Simulation summary

| Formula | Symmetry | Method | Result |
|---|---|---|---|
| cubic GaRh7 | No. 225 | r2SCAN meta-GGA | degree of elongation of the equilibrium particle shape 1; particle flatness (Wulff model) 1; dominant facet family's share of the equilibrium crystal shape (ECS) area 60 %; weighted surface energy of the Wulff shape 2.19 J m⁻²; 5 nm particle formation energy 0.060 eV/atom; particle sphericity from the Wulff construction 0.94 |
| orthorhombic potassium silver carbonate (KAgCO3) | No. 73 | r2SCAN meta-GGA | degree of elongation of the equilibrium particle shape 1.92; particle flatness (Wulff model) 1.11; dominant facet family's share of the equilibrium crystal shape (ECS) area 40 %; weighted surface energy of the Wulff shape 0.257 J m⁻²; 5 nm particle formation energy -1.389 eV/atom; particle sphericity from the Wulff construction 0.78 |
| tetragonal Eu4SrO5 | No. 87 | r2SCAN meta-GGA | degree of elongation of the equilibrium particle shape 1; particle flatness (Wulff model) 1; weighted surface energy of the Wulff shape 0.63 J m⁻²; 5 nm particle formation energy -2.910 eV/atom; particle sphericity from the Wulff construction 0.81; proportion of the equilibrium crystal habit covered by {001} faces 33 % |
| BaLa5Te8 | I-4 | r2SCAN+rVV10 | degree of elongation of the equilibrium particle shape 1.01; particle flatness (Wulff model) 1; weighted surface energy of the Wulff shape 0.65 J m⁻²; 5 nm particle formation energy -1.744 eV/atom; particle sphericity from the Wulff construction 0.97; proportion of the equilibrium crystal habit covered by {001} faces 4.9 % |
| tetragonal MnMgTe2 | No. 115 | r2SCAN+rVV10 | degree of elongation of the equilibrium particle shape 1; particle flatness (Wulff model) 1.01; dominant facet family's share of the equilibrium crystal shape (ECS) area 59 %; weighted surface energy of the Wulff shape 0.50 J m⁻²; 5 nm particle formation energy -0.649 eV/atom; particle sphericity from the Wulff construction 0.93 |
| InSn2Sb | I-42d | r2SCAN+rVV10 | degree of elongation of the equilibrium particle shape 1; particle flatness (Wulff model) 1.03; dominant facet family's share of the equilibrium crystal shape (ECS) area 53 %; weighted surface energy of the Wulff shape 0.56 J m⁻²; 5 nm particle formation energy 0.169 eV/atom; particle sphericity from the Wulff construction 0.95 |
| SrRuO3 | Pnma | r2SCAN meta-GGA | degree of elongation of the equilibrium particle shape 1.07; particle flatness (Wulff model) 1.033; dominant facet family's share of the equilibrium crystal shape (ECS) area 25 %; weighted surface energy of the Wulff shape 1.34 J m⁻²; 5 nm particle formation energy -1.924 eV/atom; particle sphericity from the Wulff construction 0.95 |
| hexagonal InIrTb | No. 189 | r2SCAN+rVV10 | degree of elongation of the equilibrium particle shape 1; particle flatness (Wulff model) 1.05; dominant facet family's share of the equilibrium crystal shape (ECS) area 48 %; weighted surface energy of the Wulff shape 1.52 J m⁻²; 5 nm particle formation energy -0.572 eV/atom; particle sphericity from the Wulff construction 0.96 |